Relaxed structures from a DFT study of Re on Ta's site at the 1/2⟨111⟩ screw dislocation in Ta (Im-3m)

They can include metastable forms and reference structures, such as a clean host or a free molecule. Learned potentials proposed many of the starting structures, and made any amorphous part.

The defect in the dipole's cell (ReTa404), relaxed in PBEsol with the first 222 atoms held:
405
Lattice="20.1175 -20.9409 1.3583 20.1175 20.9409 -1.3583 0 0 8.5265" pbc="T T T"
Ta 11.43 10.471 -0.601
Ta 15.443 8.143 -0.408
Ta 23.479 8.151 -0.363
Ta 23.48 12.792 -0.355
Ta 19.458 5.823 -0.274
Ta 19.456 10.471 -0.34
Ta 19.476 1.164 -0.065
Ta 6.075 5.815 -0.018
Ta 15.485 -1.178 0.117
Ta 10.098 3.543 0.249
Ta 4.705 -1.177 0.336
Ta 10.095 8.146 0.263
Ta 11.452 -3.509 0.509
Ta 14.115 5.815 0.529
Ta 14.104 10.471 0.475
Ta 26.17 12.791 0.496
Ta 11.443 -8.153 0.598
Ta 18.118 8.146 0.607
Ta 22.138 10.472 0.596
Ta 8.746 1.156 0.714
Ta 4.737 3.485 0.741
Ta 22.137 5.828 0.661
Ta 22.138 15.115 0.682
Ta 18.129 3.491 0.756
Ta 7.401 -5.836 0.891
Ta 14.124 1.143 0.868
Ta 18.154 -1.172 1.024
Ta 22.176 -3.49 1.143
Ta 8.749 5.826 1.104
Ta 18.168 -5.827 1.238
Ta 3.366 -3.504 1.169
Ta 7.351 -1.213 1.179
Ta 22.187 -12.796 1.279
Ta 22.187 -8.145 1.292
Ta 14.141 -3.52 1.258
Ta 26.201 -10.47 1.424
Ta 14.135 -8.151 1.41
Ta 12.771 8.145 1.365
Ta 12.771 3.489 1.484
Ta 16.779 10.472 1.513
Ta 24.824 10.471 1.48
Ta 10.095 -5.832 1.634
Ta 10.096 -1.192 1.639
Ta 16.785 5.818 1.579
Ta 20.797 8.15 1.568
Ta 20.796 12.794 1.581
Ta 24.825 15.109 1.56
Ta 20.803 3.499 1.711
Ta 16.803 1.158 1.829
Ta 7.421 3.49 1.853
Ta 6.049 -3.521 2.023
Ta 20.829 -1.164 1.964
Ta 16.823 -3.507 2.117
Ta 12.84 -1.213 2.105
Ta 20.849 -10.471 2.239
Ta 20.847 -5.822 2.173
Ta 11.442 5.825 2.249
Ta 11.43 10.471 2.241
Ta 24.862 -12.799 2.291
Ta 16.826 -8.151 2.261
Ta 24.862 -8.143 2.306
Ta 12.789 -5.837 2.379
Ta 6.066 1.143 2.444
Ta 15.443 8.143 2.435
Ta 28.875 -10.47 2.5
Ta 23.479 8.151 2.48
Ta 19.456 10.471 2.502
Ta 23.48 12.792 2.488
Ta 11.444 1.152 2.59
Ta 15.453 3.483 2.594
Ta 19.458 5.823 2.568
Ta 8.746 -8.153 2.663
Ta 8.739 -3.509 2.764
Ta 19.476 1.164 2.777
Ta 6.075 5.815 2.825
Ta 19.502 -3.498 3.03
Ta 15.485 -1.178 2.959
Ta 23.519 -15.124 3.134
Ta 10.098 3.543 3.091
Ta 10.095 8.146 3.105
Ta 23.526 -10.471 3.228
Ta 19.508 -8.149 3.173
Ta 15.482 -5.833 3.197
Ta 23.52 -5.817 3.162
Ta 4.705 -1.177 3.178
Ta 14.104 10.471 3.317
Ta 26.17 12.791 3.339
Ta 27.534 -12.796 3.361
Ta 11.443 -8.153 3.44
Ta 11.452 -3.509 3.352
Ta 14.115 5.815 3.371
Ta 18.118 8.146 3.449
Ta 22.138 10.472 3.438
Ta 22.137 5.828 3.503
Ta 22.138 15.115 3.524
Ta 8.746 1.156 3.556
Ta 4.737 3.485 3.583
Ta 18.129 3.491 3.598
Ta 7.401 -5.836 3.733
Ta 14.124 1.143 3.71
Ta 18.154 -1.172 3.866
Ta 8.749 5.826 3.946
Ta 3.366 -3.504 4.011
Ta 22.176 -3.49 3.985
Ta 7.351 -1.213 4.021
Ta 22.187 -12.796 4.121
Ta 22.187 -8.145 4.134
Ta 18.168 -5.827 4.08
Ta 14.141 -3.52 4.1
Ta 12.771 8.145 4.207
Ta 26.201 -10.47 4.266
Ta 14.135 -8.151 4.252
Ta 12.771 3.489 4.326
Ta 24.824 10.471 4.322
Ta 16.785 5.818 4.422
Ta 20.797 8.15 4.41
Ta 16.779 10.472 4.355
Ta 20.796 12.794 4.423
Ta 24.825 15.109 4.402
Ta 10.095 -5.832 4.476
Ta 10.096 -1.192 4.481
Ta 20.803 3.499 4.553
Ta 16.803 1.158 4.671
Ta 7.421 3.49 4.695
Ta 20.829 -1.164 4.806
Ta 6.049 -3.521 4.865
Ta 12.84 -1.213 4.947
Ta 20.846 -5.822 5.015
Ta 16.823 -3.507 4.959
Ta 24.862 -12.799 5.134
Ta 20.849 -10.471 5.081
Ta 16.826 -8.151 5.103
Ta 24.862 -8.143 5.149
Ta 11.441 5.825 5.091
Ta 11.43 10.471 5.083
Ta 12.789 -5.837 5.221
Ta 28.875 -10.47 5.342
Ta 6.066 1.143 5.286
Ta 15.443 8.143 5.277
Ta 23.479 8.151 5.322
Ta 19.456 10.471 5.344
Ta 23.48 12.792 5.33
Ta 11.444 1.152 5.432
Ta 15.453 3.483 5.436
Ta 19.458 5.823 5.41
Ta 8.746 -8.153 5.505
Ta 8.739 -3.509 5.606
Ta 19.476 1.164 5.619
Ta 6.075 5.815 5.667
Ta 15.485 -1.178 5.801
Ta 19.502 -3.498 5.872
Ta 10.098 3.543 5.934
Ta 10.094 8.146 5.947
Ta 23.519 -15.124 5.976
Ta 19.508 -8.149 6.015
Ta 15.482 -5.833 6.039
Ta 23.52 -5.817 6.004
Ta 4.705 -1.177 6.02
Ta 23.526 -10.471 6.07
Ta 27.534 -12.796 6.204
Ta 11.452 -3.509 6.194
Ta 14.115 5.815 6.213
Ta 14.104 10.471 6.159
Ta 26.17 12.791 6.181
Ta 11.443 -8.153 6.282
Ta 22.137 5.828 6.345
Ta 18.118 8.146 6.291
Ta 22.138 10.472 6.28
Ta 8.746 1.156 6.398
Ta 4.736 3.485 6.425
Ta 18.129 3.491 6.441
Ta 22.138 15.115 6.365
Ta 7.401 -5.836 6.575
Ta 14.124 1.143 6.553
Ta 18.154 -1.172 6.708
Ta 22.176 -3.49 6.827
Ta 8.749 5.826 6.788
Ta 18.168 -5.827 6.922
Ta 3.366 -3.504 6.854
Ta 14.141 -3.52 6.942
Ta 7.351 -1.213 6.863
Ta 22.187 -12.796 6.963
Ta 22.187 -8.145 6.976
Ta 12.771 8.145 7.049
Ta 26.201 -10.47 7.108
Ta 14.135 -8.151 7.094
Ta 12.771 3.489 7.168
Ta 16.779 10.472 7.197
Ta 24.824 10.471 7.163
Ta 24.825 15.109 7.244
Ta 10.095 -5.832 7.318
Ta 10.096 -1.192 7.323
Ta 16.785 5.818 7.263
Ta 20.797 8.15 7.252
Ta 20.796 12.794 7.264
Ta 20.803 3.499 7.395
Ta 16.803 1.158 7.513
Ta 7.421 3.49 7.536
Ta 20.829 -1.164 7.649
Ta 6.049 -3.521 7.707
Ta 16.823 -3.507 7.802
Ta 12.839 -1.213 7.789
Ta 20.849 -10.471 7.924
Ta 16.826 -8.151 7.946
Ta 20.847 -5.822 7.858
Ta 11.442 5.825 7.933
Ta 24.862 -12.799 7.976
Ta 24.862 -8.143 7.991
Ta 12.789 -5.837 8.063
Ta 6.066 1.143 8.128
Ta 28.875 -10.47 8.185
Ta 8.746 -8.153 8.347
Ta 11.444 1.152 8.274
Ta 15.453 3.483 8.277
Ta 8.739 -3.509 8.448
Ta 19.502 -3.498 8.715
Ta 23.519 -15.124 8.819
Ta 23.52 -5.817 8.846
Ta 23.526 -10.471 8.913
Ta 19.508 -8.149 8.858
Ta 15.482 -5.833 8.882
Ta 27.534 -12.796 9.046
Ta 20.802 17.445 -1.093
Ta 27.517 10.471 -0.533
Ta 15.442 12.802 -0.389
Ta 23.486 3.506 -0.22
Ta 19.459 15.122 -0.244
Ta 34.22 3.476 -0.111
Ta 19.473 19.781 -0.005
Ta 30.301 1.214 0.183
Ta 30.212 5.833 0.244
Ta 27.543 -3.483 0.415
Ta 36.912 -1.154 0.418
Ta 27.535 -8.142 0.534
Ta 26.172 8.149 0.485
Ta 26.172 3.516 0.635
Ta 18.118 12.797 0.622
Re 32.964 1.219 0.719
Ta 31.556 -5.816 0.801
Ta 18.126 17.453 0.806
Ta 22.154 1.172 0.875
Ta 26.191 -1.139 1.031
Ta 32.905 5.828 0.998
Ta 18.16 -15.118 1.217
Ta 35.569 -3.482 1.178
Ta 18.167 -10.472 1.303
Ta 31.623 -1.086 1.256
Ta 28.865 8.152 1.292
Ta 14.135 -12.793 1.397
Ta 26.194 -5.812 1.37
Ta 28.875 3.5 1.359
Ta 12.77 12.799 1.382
Ta 3.384 1.16 1.488
Ta 35.542 1.169 1.546
Ta 24.827 5.831 1.54
Ta 10.096 -10.471 1.624
Ta 30.212 -8.142 1.637
Ta 30.223 -3.521 1.644
Ta 16.787 15.123 1.615
Ta 20.802 17.445 1.748
Ta 24.823 1.177 1.78
Ta 20.825 -19.777 1.909
Ta 34.23 -5.811 1.927
Ta 31.598 3.487 1.925
Ta 16.807 -17.445 2.087
Ta 20.841 -15.122 2.147
Ta 24.858 -3.48 2.147
Ta 31.56 8.15 2.07
Ta 28.876 -1.145 2.15
Ta 16.823 -12.795 2.253
Ta 2.034 -1.171 2.282
Ta 34.261 -1.16 2.34
Ta 27.517 10.47 2.309
Ta 12.79 -10.473 2.428
Ta 27.522 5.833 2.351
Ta 28.868 -5.817 2.492
Ta 38.259 1.173 2.457
Ta 15.442 12.799 2.453
Ta 27.463 1.213 2.644
Ta 23.484 3.507 2.622
Ta 19.46 15.12 2.598
Ta 34.262 3.524 2.726
Ta 19.474 19.78 2.835
Ta 32.883 -3.479 2.914
Ta 23.504 -1.158 2.913
Ta 19.495 -17.446 2.994
Ta 30.222 1.191 3.037
Ta 30.216 5.824 3.081
Ta 15.479 -15.114 3.175
Ta 19.507 -12.796 3.16
Ta 15.481 -10.472 3.259
Ta 27.539 -3.485 3.254
Ta 36.916 -1.155 3.261
Ta 26.171 8.15 3.326
Ta 27.535 -8.142 3.376
Ta 32.946 1.195 3.499
Ta 26.166 3.519 3.478
Ta 18.117 12.798 3.464
Ta 31.556 -5.824 3.641
Ta 18.13 17.453 3.65
Ta 22.152 1.172 3.718
Ta 32.903 5.829 3.839
Ta 22.173 -17.451 3.944
Ta 26.182 -1.144 3.874
Ta 35.572 -3.487 4.027
Ta 18.162 -15.119 4.059
Ta 18.167 -10.473 4.145
Ta 31.565 -1.138 4.091
Ta 28.865 8.151 4.135
Ta 14.135 -12.796 4.24
Ta 26.192 -5.814 4.211
Ta 28.858 3.506 4.206
Ta 12.771 12.799 4.226
Ta 3.384 1.16 4.33
Ta 35.585 1.176 4.399
Ta 24.825 5.832 4.381
Ta 10.095 -10.47 4.466
Ta 30.21 -8.146 4.479
Ta 30.208 -3.543 4.487
Ta 16.784 15.128 4.456
Ta 24.821 1.178 4.623
Ta 20.801 17.444 4.592
Ta 20.826 -19.778 4.751
Ta 34.228 -5.814 4.767
Ta 31.572 3.499 4.782
Ta 16.816 -17.443 4.93
Ta 31.561 8.153 4.908
Ta 20.843 -15.121 4.988
Ta 24.854 -3.482 4.989
Ta 28.857 -1.155 4.996
Ta 16.825 -12.792 5.096
Ta 2.034 -1.171 5.125
Ta 34.233 -1.132 5.175
Ta 27.515 5.835 5.195
Ta 27.517 10.47 5.151
Ta 12.789 -10.473 5.269
Ta 28.863 -5.824 5.335
Ta 38.267 1.173 5.303
Ta 15.442 12.801 5.296
Ta 19.459 15.121 5.44
Ta 27.466 1.214 5.485
Ta 23.481 3.507 5.465
Ta 34.247 3.509 5.563
Ta 19.471 19.782 5.678
Ta 19.499 -17.444 5.836
Ta 32.883 -3.484 5.754
Ta 23.503 -1.157 5.756
Ta 30.228 1.19 5.875
Ta 30.209 5.837 5.922
Ta 15.479 -15.112 6.021
Ta 19.509 -12.794 6.002
Ta 15.481 -10.471 6.102
Ta 27.533 -3.488 6.098
Ta 36.913 -1.156 6.104
Ta 27.534 -8.143 6.218
Ta 26.17 8.151 6.169
Ta 26.164 3.52 6.321
Ta 18.118 12.798 6.306
Ta 31.556 -5.823 6.484
Ta 32.933 1.216 6.465
Ta 18.127 17.454 6.489
Ta 22.153 1.172 6.56
Ta 26.188 -1.141 6.719
Ta 32.905 5.832 6.682
Ta 22.174 -17.45 6.786
Ta 18.165 -15.115 6.902
Ta 35.564 -3.474 6.867
Ta 31.562 -1.145 6.929
Ta 18.167 -10.473 6.988
Ta 28.861 3.503 7.046
Ta 28.862 8.156 6.976
Ta 14.135 -12.793 7.083
Ta 26.191 -5.813 7.054
Ta 12.771 12.801 7.067
Ta 3.384 1.16 7.173
Ta 35.604 1.181 7.237
Ta 24.825 5.832 7.225
Ta 10.095 -10.469 7.308
Ta 30.212 -8.143 7.322
Ta 30.206 -3.544 7.328
Ta 16.785 15.128 7.299
Ta 24.83 1.178 7.466
Ta 20.829 -19.776 7.592
Ta 34.229 -5.808 7.612
Ta 31.562 3.537 7.616
Ta 16.813 -17.437 7.771
Ta 20.843 -15.121 7.832
Ta 24.858 -3.479 7.832
Ta 28.876 -1.144 7.842
Ta 31.559 8.15 7.752
Ta 16.822 -12.794 7.937
Ta 2.033 -1.171 7.967
Ta 34.236 -1.104 8.031
Ta 27.519 5.835 8.036
Ta 12.789 -10.473 8.113
Ta 38.265 1.174 8.149
Ta 28.864 -5.822 8.179
Ta 27.492 1.216 8.328
Ta 32.886 -3.466 8.601
Ta 23.507 -1.157 8.597
Ta 19.494 -17.444 8.678
Ta 19.507 -12.795 8.845
Ta 15.475 -15.118 8.866
Ta 15.481 -10.472 8.944
Ta 22.172 -17.451 9.628

The defect in the dipole's cell (ReTa404), relaxed in PBEsol with the first 222 atoms held:
405
Lattice="20.1175 -20.9409 1.3583 20.1175 20.9409 -1.3583 0 0 8.5265" pbc="T T T"
Ta 20.804 17.443 -1.094
Ta 11.43 10.471 -0.601
Ta 15.443 8.143 -0.408
Ta 23.48 12.792 -0.355
Ta 19.458 5.823 -0.274
Ta 19.456 10.471 -0.34
Ta 19.46 15.12 -0.248
Ta 6.075 5.815 -0.018
Ta 15.485 -1.178 0.117
Ta 10.098 3.543 0.249
Ta 4.705 -1.177 0.336
Ta 10.095 8.146 0.263
Ta 11.452 -3.509 0.509
Ta 14.115 5.815 0.529
Ta 14.104 10.471 0.475
Ta 26.17 12.791 0.496
Ta 11.443 -8.153 0.598
Ta 18.118 8.146 0.607
Ta 22.138 10.472 0.596
Ta 18.118 12.797 0.62
Ta 8.746 1.156 0.714
Ta 4.737 3.485 0.741
Ta 22.138 15.115 0.682
Ta 18.129 3.491 0.756
Ta 7.401 -5.836 0.891
Ta 14.124 1.143 0.868
Ta 18.154 -1.172 1.024
Ta 8.749 5.826 1.104
Ta 18.168 -5.827 1.238
Ta 3.366 -3.504 1.169
Ta 7.351 -1.213 1.179
Ta 22.187 -12.796 1.279
Ta 18.167 -10.471 1.303
Ta 22.187 -8.145 1.292
Ta 14.141 -3.52 1.258
Ta 26.201 -10.47 1.424
Ta 14.135 -8.151 1.41
Ta 12.771 8.145 1.365
Ta 3.385 1.16 1.489
Ta 12.771 3.489 1.484
Ta 16.779 10.472 1.513
Ta 10.095 -5.832 1.634
Ta 10.096 -1.192 1.639
Ta 16.785 5.818 1.579
Ta 20.797 8.15 1.568
Ta 20.796 12.794 1.581
Ta 24.825 15.109 1.56
Ta 20.804 17.443 1.748
Ta 16.803 1.158 1.829
Ta 7.421 3.49 1.853
Ta 6.049 -3.521 2.023
Ta 20.845 -15.119 2.147
Ta 16.823 -3.507 2.117
Ta 12.84 -1.213 2.105
Ta 20.849 -10.471 2.239
Ta 20.847 -5.822 2.173
Ta 11.442 5.825 2.249
Ta 11.43 10.471 2.241
Ta 24.862 -12.799 2.291
Ta 16.826 -8.151 2.261
Ta 2.035 -1.172 2.281
Ta 12.789 -5.837 2.379
Ta 6.066 1.143 2.444
Ta 15.443 8.143 2.435
Ta 28.875 -10.47 2.5
Ta 19.456 10.471 2.502
Ta 23.48 12.792 2.488
Ta 11.444 1.152 2.59
Ta 15.453 3.483 2.594
Ta 19.458 5.823 2.568
Ta 19.46 15.12 2.594
Ta 8.746 -8.153 2.663
Ta 8.739 -3.509 2.764
Ta 6.075 5.815 2.825
Ta 19.502 -3.498 3.03
Ta 15.485 -1.178 2.959
Ta 23.519 -15.124 3.134
Ta 10.098 3.543 3.091
Ta 10.095 8.146 3.105
Ta 19.509 -12.793 3.16
Ta 23.526 -10.471 3.228
Ta 19.508 -8.149 3.173
Ta 15.482 -5.833 3.197
Ta 4.705 -1.177 3.178
Ta 14.104 10.471 3.317
Ta 26.17 12.791 3.339
Ta 27.534 -12.796 3.361
Ta 11.443 -8.153 3.44
Ta 11.452 -3.509 3.352
Ta 14.115 5.815 3.371
Ta 18.118 8.146 3.449
Ta 22.138 10.472 3.438
Ta 18.118 12.796 3.462
Ta 22.138 15.115 3.524
Ta 8.746 1.156 3.556
Ta 4.737 3.485 3.583
Ta 18.129 3.491 3.598
Ta 7.401 -5.836 3.733
Ta 14.124 1.143 3.71
Ta 22.175 -17.45 3.944
Ta 18.154 -1.172 3.866
Ta 8.749 5.826 3.946
Ta 3.366 -3.504 4.011
Ta 7.351 -1.213 4.021
Ta 22.187 -12.796 4.121
Ta 18.167 -10.471 4.145
Ta 22.187 -8.145 4.134
Ta 18.168 -5.827 4.08
Ta 14.141 -3.52 4.1
Ta 12.771 8.145 4.207
Ta 26.201 -10.47 4.266
Ta 14.135 -8.151 4.252
Ta 3.385 1.16 4.331
Ta 12.771 3.489 4.326
Ta 16.785 5.818 4.422
Ta 20.797 8.15 4.41
Ta 16.779 10.472 4.355
Ta 20.796 12.794 4.423
Ta 24.825 15.109 4.402
Ta 10.095 -5.832 4.476
Ta 10.096 -1.192 4.481
Ta 20.804 17.443 4.59
Ta 16.803 1.158 4.671
Ta 7.421 3.49 4.695
Ta 6.049 -3.521 4.865
Ta 12.84 -1.213 4.947
Ta 20.845 -15.119 4.989
Ta 20.846 -5.822 5.015
Ta 16.823 -3.507 4.959
Ta 24.862 -12.799 5.134
Ta 20.849 -10.471 5.081
Ta 16.826 -8.151 5.103
Ta 2.035 -1.172 5.123
Ta 11.441 5.825 5.091
Ta 11.43 10.471 5.083
Ta 12.789 -5.837 5.221
Ta 28.875 -10.47 5.342
Ta 6.066 1.143 5.286
Ta 15.443 8.143 5.277
Ta 19.456 10.471 5.344
Ta 23.48 12.792 5.33
Ta 11.444 1.152 5.432
Ta 15.453 3.483 5.436
Ta 19.458 5.823 5.41
Ta 19.46 15.12 5.436
Ta 8.746 -8.153 5.505
Ta 8.739 -3.509 5.606
Ta 6.075 5.815 5.667
Ta 15.485 -1.178 5.801
Ta 19.502 -3.498 5.872
Ta 10.098 3.543 5.934
Ta 10.094 8.146 5.947
Ta 23.519 -15.124 5.976
Ta 19.509 -12.793 6.002
Ta 19.508 -8.149 6.015
Ta 15.482 -5.833 6.039
Ta 4.705 -1.177 6.02
Ta 23.526 -10.471 6.07
Ta 27.534 -12.796 6.204
Ta 11.452 -3.509 6.194
Ta 14.115 5.815 6.213
Ta 14.104 10.471 6.159
Ta 26.17 12.791 6.181
Ta 11.443 -8.153 6.282
Ta 18.118 8.146 6.291
Ta 22.138 10.472 6.28
Ta 18.118 12.796 6.304
Ta 8.746 1.156 6.398
Ta 4.736 3.485 6.425
Ta 18.129 3.491 6.441
Ta 22.138 15.115 6.365
Ta 7.401 -5.836 6.575
Ta 14.124 1.143 6.553
Ta 18.154 -1.172 6.708
Ta 22.175 -17.45 6.786
Ta 8.749 5.826 6.788
Ta 18.168 -5.827 6.922
Ta 3.366 -3.504 6.854
Ta 14.141 -3.52 6.942
Ta 7.351 -1.213 6.863
Ta 22.187 -12.796 6.963
Ta 18.167 -10.471 6.987
Ta 22.187 -8.145 6.976
Ta 12.771 8.145 7.049
Ta 26.201 -10.47 7.108
Ta 14.135 -8.151 7.094
Ta 3.385 1.16 7.173
Ta 12.771 3.489 7.168
Ta 16.779 10.472 7.197
Ta 24.825 15.109 7.244
Ta 10.095 -5.832 7.318
Ta 10.096 -1.192 7.323
Ta 16.785 5.818 7.263
Ta 20.797 8.15 7.252
Ta 20.796 12.794 7.264
Ta 16.803 1.158 7.513
Ta 7.421 3.49 7.536
Ta 6.049 -3.521 7.707
Ta 20.845 -15.119 7.831
Ta 16.823 -3.507 7.802
Ta 12.839 -1.213 7.789
Ta 20.849 -10.471 7.924
Ta 16.826 -8.151 7.946
Ta 20.847 -5.822 7.858
Ta 11.442 5.825 7.933
Ta 24.862 -12.799 7.976
Ta 2.035 -1.172 7.965
Ta 12.789 -5.837 8.063
Ta 6.066 1.143 8.128
Ta 28.875 -10.47 8.185
Ta 8.746 -8.153 8.347
Ta 11.444 1.152 8.274
Ta 15.453 3.483 8.277
Ta 8.739 -3.509 8.448
Ta 19.502 -3.498 8.715
Ta 23.519 -15.124 8.819
Ta 19.508 -12.793 8.845
Ta 23.526 -10.471 8.913
Ta 19.508 -8.149 8.858
Ta 15.482 -5.833 8.882
Ta 27.534 -12.796 9.046
Ta 22.175 -17.45 9.629
Ta 27.517 10.47 -0.533
Ta 23.482 8.149 -0.365
Ta 15.443 12.8 -0.393
Ta 23.489 3.505 -0.223
Ta 19.478 1.165 -0.066
Ta 34.236 3.509 -0.11
Ta 19.475 19.779 -0.007
Re 30.209 1.221 0.261
Ta 30.211 5.827 0.265
Ta 27.538 -3.486 0.408
Ta 36.912 -1.155 0.415
Ta 27.535 -8.143 0.534
Ta 26.173 8.149 0.484
Ta 26.187 3.508 0.627
Ta 32.879 1.216 0.738
Ta 22.141 5.826 0.658
Ta 31.556 -5.823 0.795
Ta 18.127 17.454 0.798
Ta 22.158 1.173 0.87
Ta 26.197 -1.137 1.017
Ta 32.903 5.834 1.018
Ta 22.179 -3.487 1.142
Ta 18.163 -15.116 1.22
Ta 35.563 -3.481 1.162
Ta 31.542 -1.148 1.181
Ta 28.862 8.151 1.299
Ta 14.133 -12.793 1.407
Ta 26.191 -5.813 1.367
Ta 28.889 3.489 1.357
Ta 12.77 12.797 1.38
Ta 24.829 5.83 1.537
Ta 24.825 10.47 1.478
Ta 10.094 -10.472 1.628
Ta 30.211 -8.144 1.636
Ta 30.206 -3.535 1.649
Ta 35.587 1.181 1.566
Ta 16.786 15.126 1.607
Ta 20.806 3.499 1.709
Ta 24.828 1.178 1.772
Ta 20.828 -19.777 1.909
Ta 34.23 -5.814 1.917
Ta 20.833 -1.162 1.962
Ta 31.57 3.525 2.004
Ta 16.816 -17.438 2.093
Ta 24.858 -3.48 2.145
Ta 28.856 -1.143 2.141
Ta 31.56 8.15 2.081
Ta 16.824 -12.794 2.255
Ta 24.863 -8.142 2.307
Ta 34.231 -1.137 2.303
Ta 27.524 5.826 2.347
Ta 27.517 10.47 2.31
Ta 12.789 -10.472 2.432
Ta 15.443 12.8 2.449
Ta 28.864 -5.821 2.492
Ta 38.267 1.174 2.464
Ta 23.482 8.15 2.477
Ta 27.466 1.218 2.623
Ta 23.488 3.506 2.618
Ta 34.253 3.516 2.728
Ta 19.478 1.164 2.776
Ta 19.475 19.778 2.834
Ta 32.882 -3.485 2.892
Ta 23.508 -1.155 2.908
Ta 19.499 -17.443 2.995
Ta 30.231 1.197 3.028
Ta 30.21 5.83 3.11
Ta 15.478 -15.112 3.187
Ta 23.521 -5.816 3.161
Ta 15.481 -10.472 3.263
Ta 27.537 -3.484 3.255
Ta 36.915 -1.154 3.253
Ta 26.173 8.148 3.326
Ta 27.534 -8.143 3.376
Ta 26.172 3.52 3.472
Ta 22.14 5.826 3.499
Ta 31.557 -5.821 3.637
Ta 32.956 1.214 3.579
Ta 18.129 17.452 3.641
Ta 22.151 1.174 3.714
Ta 26.187 -1.138 3.862
Ta 32.904 5.834 3.864
Ta 22.178 -3.488 3.983
Ta 35.569 -3.481 4.003
Ta 31.551 -1.143 4.025
Ta 18.165 -15.115 4.061
Ta 28.864 8.153 4.139
Ta 14.136 -12.79 4.25
Ta 26.192 -5.812 4.21
Ta 28.865 3.499 4.207
Ta 12.771 12.798 4.221
Ta 24.825 10.47 4.32
Ta 35.601 1.18 4.413
Ta 24.824 5.832 4.38
Ta 16.786 15.126 4.449
Ta 10.095 -10.472 4.47
Ta 30.212 -8.143 4.478
Ta 30.208 -3.538 4.492
Ta 24.821 1.181 4.616
Ta 20.803 3.5 4.552
Ta 20.828 -19.777 4.751
Ta 34.231 -5.812 4.76
Ta 20.83 -1.163 4.805
Ta 31.556 3.498 4.844
Ta 16.823 -17.436 4.935
Ta 31.559 8.153 4.924
Ta 24.854 -3.48 4.986
Ta 28.871 -1.137 4.99
Ta 16.825 -12.791 5.098
Ta 24.863 -8.142 5.149
Ta 34.234 -1.14 5.149
Ta 27.518 5.835 5.19
Ta 27.517 10.471 5.151
Ta 12.789 -10.471 5.274
Ta 28.865 -5.821 5.334
Ta 38.271 1.174 5.305
Ta 23.481 8.151 5.319
Ta 15.443 12.8 5.291
Ta 27.466 1.213 5.462
Ta 23.482 3.507 5.461
Ta 19.478 1.164 5.618
Ta 34.251 3.521 5.572
Ta 32.883 -3.487 5.732
Ta 19.473 19.779 5.677
Ta 19.501 -17.442 5.837
Ta 23.507 -1.153 5.753
Ta 30.211 5.83 5.946
Ta 15.481 -15.109 6.029
Ta 23.52 -5.816 6.003
Ta 30.189 1.197 6.017
Ta 15.481 -10.472 6.105
Ta 27.538 -3.484 6.094
Ta 36.916 -1.157 6.098
Ta 27.535 -8.143 6.218
Ta 26.17 8.151 6.168
Ta 26.17 3.515 6.315
Ta 22.139 5.827 6.343
Ta 32.955 1.218 6.418
Ta 31.557 -5.823 6.48
Ta 18.128 17.453 6.482
Ta 22.155 1.174 6.555
Ta 26.191 -1.137 6.708
Ta 32.898 5.825 6.707
Ta 22.18 -3.486 6.826
Ta 35.564 -3.482 6.845
Ta 18.165 -15.115 6.905
Ta 31.565 -1.149 6.873
Ta 28.852 3.524 7.048
Ta 28.863 8.15 6.981
Ta 14.133 -12.793 7.092
Ta 26.192 -5.813 7.053
Ta 12.771 12.798 7.064
Ta 24.826 5.829 7.222
Ta 24.825 10.47 7.162
Ta 10.094 -10.472 7.313
Ta 30.212 -8.144 7.32
Ta 30.21 -3.536 7.335
Ta 35.594 1.177 7.257
Ta 16.786 15.127 7.292
Ta 20.806 3.499 7.394
Ta 24.835 1.182 7.464
Ta 20.828 -19.777 7.594
Ta 34.231 -5.814 7.603
Ta 20.831 -1.162 7.647
Ta 31.532 3.488 7.695
Ta 16.816 -17.437 7.778
Ta 24.859 -3.479 7.827
Ta 28.878 -1.146 7.834
Ta 31.56 8.151 7.764
Ta 16.823 -12.793 7.94
Ta 24.863 -8.142 7.991
Ta 34.224 -1.137 7.994
Ta 27.519 5.834 8.036
Ta 12.789 -10.471 8.116
Ta 38.264 1.173 8.149
Ta 28.865 -5.822 8.176
Ta 27.542 1.213 8.304
Ta 32.882 -3.488 8.579
Ta 23.511 -1.153 8.591
Ta 19.498 -17.442 8.68
Ta 23.521 -5.815 8.845
Ta 15.475 -15.112 8.872
Ta 15.481 -10.472 8.947
